Ta diffusion along the Σ5 (210)[001] symmetric tilt grain boundary in fcc Cu was studied in RPBE (remark: the same calculation in r2SCAN missed its lab check), where its segregation energy from the energetically most favorable site in bulk copper (negative if exothermic) equals -0.36 eV.